Computed values

At the r²SCAN level, CrN (chromium nitride) [P63mc, no. 186] (at the lattice parameters of MoN) (remark: doubtful) shows a computed VBM–CBM gap of 0.41 eV. At the GGA-PBEsol level, PdTl2F6 (palladium thallium fluoride) [Fm-3m, no. 225] (-2.25% strain applied along the [110] axis) shows a strain energy E_s of 0.551 meV per atom and a longitudinal stress in uniaxial tension (+) or compression (−) of -0.462 GPa. At the PET-MAD-S 1.6 (machine-learned potential) level, SnGe3Si6 [Imm2] (+1.5% biaxial strain in the (100) plane) shows a min. optical phonon freq. at Γ (imag. as negative) of 60.75 cm⁻¹. According to MS2, BaSrAuAs (barium strontium gold arsenide) [F-43m, no. 216] has a CBM effective mass of 0.14 m_e. At the HSE level, Si5C3Ge2 [I-4m2] (+0.8% biaxial strain in the (001) plane) shows a computed VBM–CBM gap of 0.00 eV. At the HSE level, D019 Ni3Sn (biaxially strained by +1.6% in the (0001) plane) shows a min. optical phonon freq. at Γ (imag. as negative) of 92.91 cm⁻¹. At the AM05 level, SrScAgS3 (strontium scandium silver sulfide) [Cmcm, no. 63] (at the lattice parameters of SrScAgSe3) shows a computed E_g (direct) of 1.540 eV. According to r²SCAN, SrMgAl4 [P6/mmm] (+2% uniaxial strain along [11-20]) has an electronic DOS in a window of about ±0.2 eV centered on the Fermi energy of 0.479 states/eV per atom. At the r²SCAN level, the Ni-Au-Sn compound Ni5AuSn6 [R-3, no. 148] (at 4 gigapascals) (remark: without LO-TO splitting) shows a top zone-centre optical mode of 270 cm⁻¹. According to PBEsol0, BaSrCa2Sb2O [I4mm, no. 107] has a computed VBM–CBM gap of 1.81 eV. According to r2SCAN+D3(BJ), GaSeF [C2/m, no. 12] has a density ρ of 4.815 g/cc, a cell parameter along the b axis of 3.763 Å, a unit-cell parameter c of 5.343 Å and a β (conventional cell) of 113.8 degrees. According to TASK, Zn3Pb3Se5Te [P3m1, no. 156] has a hole effective mass (harmonic mean over directions) of 0.589 m_e. According to GGA-PBEsol, Cs3TaO2S2 [Imm2] (remark: doubtful) has a hole effective mass (harmonic mean over directions) of 2.807 m_e. According to mBEEF, SnPtS2Te2 [P3m1, no. 156] (biaxially strained by +2% in the (0001) plane) has an electronic DOS in a window of about ±0.2 eV centered on the Fermi energy of 0.292 states/eV per atom. According to GGA-PBEsol, rock salt SnAs (at 2 gigapascals) has a volume of 22.7 Å³ per atom. According to SOGGA, Hg2Zn4SeTe5 [P3m1] has a K_0 of 50 GPa.